ωB97M-V/SMD//B3LYP-D4 predicts that TS2 for cleavage of the Si–O bond of the SiO<sub>2</sub> model cluster Si(OSiH<sub>3</sub>)(OH)F-OSiH<sub>3</sub> by H<sub>3</sub>PO<sub>4</sub> in water (3 further explicit waters, etchant at 1 mol/L, associative path; at this point: H transfer) has a Si-O Wiberg bond order (bond to the leaving group) of 0.47, an IAO partial charge of the central Si of 1.92 e and an intrinsic atomic orbital (IAO) charge of the departing oxygen of -0.92 e. CCSD(T)//PBE0-D3(BJ) gives the gas-phase reaction AlMe2(OSiH3) → AlMe(OSiH3) + Me (remark: not checked against measurements) a bond dissociation enthalpy (BDE) at 298 K of 345.5 kJ mol⁻¹. rev-vdW-DF2 gives an ordered monolayer of the phosphonic acid C6H6F9O3P (R-PO(OH)2 → RPO3H* + H*, R = 1H,1H,2H,2H-perfluorohexyl, H* on a surface anion) on unfunctionalized Cu<sub>2</sub>O(111) (grafting density 3.23 molecules/nm², 1 per simulation cell) (remark: this kind of calculation missed its lab check; such tilts were far too large; a non-stoichiometric surface may be more stable; includes a rearrangement of the surface) an angle between the chain axis and the surface normal of 43 deg. transition-state theory on r²SCAN+rVV10 gives MoO2Cl2 adsorbed on a full inhibitor layer of CF3COOH (bound by CF3COOH + OH* → C2O2F3* + H2O; 3.6 per nm²) on amorphous Al2O3 with 7.2 OH per nm² (1.11 nm² cell, gas at 10 Pa) (remark: not checked against measurements; one patch of a glass that a learned potential made; the slab has a lower form; with estimated vibrations) a log10 θ<sub>eq</sub> of the intact molecule at 400 °C, neglecting reactions of -7.8. PBEsol on HSE06 geometries gives Cl on O's site in monoclinic ZrO2 (P21/c) (charge +2, spin 1/2, on the O site with 3 Zr at a mean 2.09 Å, about C1 symmetry, nucleus: Cl with 2 O at 2.40 to 2.60 Å and 4 Zr at 2.45 to 2.95 Å, part of the defect, 2.4 Å from the atom with the most spin) (remark: this charge is never the stable one) a ³⁵Cl quadrupole coupling constant of -20.2 MHz and a net spin within the atom's Voronoi cell of 0.184 electrons. PBEsol on r²SCAN geometries gives interstitial Al in a-SiOₓ with stoichiometry parameter x = 1.5 (q = +1, mean over supercells) (remark: not checked against measurements; the glass is a bond-switching model) a barrier for 10 Å migration out of its deepest site of 1.72 eV. RPBE//rev-vdW-DF2 gives SiI<sub>3</sub>OC(CH<sub>3</sub>)(CHC(CH<sub>3</sub>)(O))_ad → acac_ad + SiI<sub>3</sub>_ad on RuSi(110) (CsCl prototype, Ru/Si termination) (acac: acetylacetonate) (remark: a lower, chelated state may have been missed; it probably has a faster way to split; only an estimate, as no saddle converged; the reactant is unbound in this method, so this means little) an activation energy (E<sub>a</sub>) relative to the adsorbed reactant state of 0.64 eV. CCSD(T)//ωB97X-D3(BJ) predicts that the gas-phase dissociative electron attachment e⁻ + RuO3F2 → RuO3F + F⁻ (remark: not checked against measurements; some of this molecule's thresholds have a large triples correction) has a thermodynamic threshold energy at 0 K of -1.59 eV. r²SCAN+rVV10 gives one Ar atom in hydrogenated amorphous carbon (a-C:H) with 36% H (modelled as C96H54) (at one cell's lowest site, centred 2.4 Å from the nearest atom of the undisturbed glass, closest contact Ar to H 2.55 Å, at rest) (remark: the glass is a bond-switching model) a net charge on the Ar atom by Bader partitioning of -0.02 e, a maximum displacement d<sub>max</sub> of any glass atom of 0.20 Å and a distortion energy of the glass matrix of 0.04 eV. r²SCAN with HSE06 band edges predicts that Sr substituting for Si in 3C-SiC has a charge-state transition level (2+/+) referenced to the VBM of 0.65 eV, a charge-state transition level (2+/+) under the CBM of 1.57 eV, a charge-state transition level (+/0) referenced to the VBM of 1.15 eV, a donor ionization energy (+/0) of 1.07 eV, an acceptor ionization energy (0/-) of 1.69 eV and a charge-state transition level (0/-) under the CBM of 0.53 eV. r²SCAN with spin–orbit coupling + Boltzmann transport with a constant mean free path predicts that orthorhombic BiPd<sub>3</sub> (Pmma) (r2SCAN-optimized geometry, lattice parameters a > b > c) (remark: the same calculation in r2SCAN missed its lab check) has an apparent carrier concentration from the magnitude of the mean Hall coefficient at 295 K of 3.35 ×10²² cm⁻³ and a Hall-effect mobility at 295 K per nm of carrier mean free path of 0.915 cm² V⁻¹ s⁻¹. HSE06-D3(BJ)//r²SCAN+rVV10 predicts that the reaction Hf(MeCp)2Me2 → Hf(MeCp)2Me* + Me* (Hf(MeCp)2Me2 = dimethylbis(methylcyclopentadienyl)hafnium) on amorphous TiO<sub>2</sub> with 4.1 OH/nm² (simulation cell cross-section 1.46 nm²) (remark: not checked against measurements; one patch of a glass that a learned potential made; the path runs on past a lower product) has a final-state energy with products adsorbed, relative to reactants at infinite separation of -1.38 eV. r2SCAN predicts that MnP-type NiSi(010) roughened by a half-monolayer strip of its own atoms between two straight steps (distance between step edges ≈ 11.1 Å, surface repeat unit of 114 Å²) (remark: not checked against measurements; the bare face reconstructs in this cell) has a share of surface-reflected electrons that conserve k∥ of 0.30 and an interband reflection probability of electrons of 0.39. B2GP-PLYP-D3(BJ)//ωB97X-D3(BJ) predicts that the gas-phase dissociation InH2(NMe3) → InH2 + NMe3 (remark: not checked against measurements) has a 0 K bond dissociation energy of 0.83 eV. r2SCAN predicts that As on O's site in MgAl2O4 spinel (Fd-3m) (remark: the spin is unsure) has an unpaired electron count at charge +2 of 3, an unpaired electron count at charge +1 of 2, an unpaired electron count at charge 0 of 1, an unpaired electron count at charge -1 of 0.0, a local magnetic moment on the As atom in charge state +2, within its PAW sphere of 1.10 μB and a local magnetic moment on the As atom in charge state +1, within its PAW sphere of 0.74 μB. r2SCAN gives the Σ3 (111)[1-10] symmetric tilt CSL boundary in CsCl-type NiAl with Ni substituted by Zr (substitutional at a Ni site 1.2 Å from the GB plane, one solute per 0.57 nm²) (remark: not checked against measurements) a segregation energy E<sub>seg</sub> (zero: solute substituting in bulk NiAl, negative: bound) of -0.25 eV.